Calculated properties

According to r2SCAN+D3(BJ), AuGaSTe (space group R3m) (remark: doubtful) has an average distance from the Au site to its 4 nearest neighbors of 2.453 Å. According to r2SCAN, La3AuO6 (space group P2/m) has an average distance from the Au site to its 4 nearest neighbors of 2.010 Å. According to PBEsol, Au2HgSnSSe3 (space group Cm) (cell parameters taken from Ag2HgSnSSe3) has an average distance from the Au site to its 4 nearest neighbors of 2.587 Å. According to PBEsol, Au2Ni2TeO6 (space group C2/m) (remark: not the ground state) has an average distance from the Au site to its 4 nearest neighbors of 2.530 Å. According to r2SCAN, Au3SbO4 (space group P-43n) (remark: doubtful) has an average distance from the Au site to its 4 nearest neighbors of 2.353 Å. According to HSE06, Au2CdSiSe3Te (space group Cm) has an average distance from the Au site to its 4 nearest neighbors of 2.689 Å. At the PBEsol level, Au2SiTe3 (space group Cm) shows an average distance from the Au site to its 4 nearest neighbors of 2.691 Å. At the r2SCAN level, Au2CdGeSe3Te (space group Cm) shows an average distance from the Au site to its 4 nearest neighbors of 2.692 Å.